## rock-salt SrTe (space group Fm-3m)
r²SCAN results
net magnetization: 0.00 μB/atom

## YRhZnSi (space group Pnma)
r²SCAN results
density: 6.87 g/cm³
E_hull (compound itself excluded from the hull): 105 meV per atom
cohesive energy (E_coh): 4.74 eV/atom
density of states at the Fermi energy: 0.43 per eV per atom

## AlSnN (space group P3m1, #156)
r2SCAN+rVV10 results
formation energy per atom: -1.02 eV/atom

## B12OS (space group R3m, #160)
r2SCAN+rVV10 results
formation energy per atom: -0.48 eV/atom

## Mg5Si (space group Cmcm, #63)
r²SCAN results
formation energy per atom: -0.07 eV/atom

## SrCr3Ga5 (space group Amm2, #38)
r²SCAN results
net magnetization: 0.00 μB/atom

## LiTa2NbO8 (space group Cmmm)
r²SCAN results
formation energy per atom: -2.74 eV/atom

## CuNi2O3 (space group C2/m, #12)
r2SCAN+U results
density: 6.74 g/cm³
E_hull (compound itself excluded from the hull): 31 meV per atom